First-principles data

1. CaNiCN (P4/nmm), (100) surface, 10.3 Å film: TM (remark: doubtful: it includes the strain energy of another functional's geometry) surface energy 1.65 J/m²
2. CsRbPtBi2 (Cmcm, No. 63): PBEsol (remark: doubtful) hole mass (harmonic mean over directions) 0.214 m_e
3. ordered Cd0.25Hg0.75S0.5Te0.5 (Amm2, No. 38), neutral vacant Hg site (site 2 of 2), 32-site supercell, all Δμ = 0 relative to the elemental phases: PBEsol formation energy 1.63 eV
4. Ca2LaCu4Si4 (Immm, No. 71), neutral vacant Cu site (4-fold site), 33-atom simulation cell: HSE06 density of states within about 0.4 eV of the Fermi level 0.358 states/eV per atom
5. Ta3Si5C8 (P3m1), Nb substituting for Ta (site 1 of 3), 11.1% Nb: r2SCAN lattice constant a 3.176 Å, lattice constant c 21.62 Å, mean distance from the doped site to its 4 nearest neighbours 2.085 Å, change in volume per atom 0.053 %
6. HfRuPtSi2 (I-4m2): OFR2 density of states within about 0.2 eV of the Fermi level 0.360 states/eV per atom
7. AgCu3(11-20) surface (R-3m, No. 166), t_film = 4.0 Å: AM05 (remark: doubtful: it includes the strain energy of another functional's geometry) surface energy 1.76 J/m²
8. LiCaBi (Pnma, No. 62): PBEsol volume 25.2 Å³ per atom
9. Y3Sc2GaN6 (Cm), P substituting for N (next to 2 Ga, 3 Sc and 1 Y), 1 in 18: PBEsol substitution energy 0.59 eV
10. La4LuScO9 (Cm, No. 8), O-site P (site 1 of 9), 1 out of 18: PBEsol substitution energy 5.23 eV
11. SrMg5In6, film with its surfaces parallel to the (010) planes, approximately 7 Å in thickness, {110}-oriented in the parent tetragonal frame, tin in place of the outermost indium: MGGAC work function 4.20 eV
12. Ta5W2 (R-3m), neutral W vacancy, 28-atom cell: r2SCAN density of states within about 0.4 eV of the Fermi level 0.919 states/eV per atom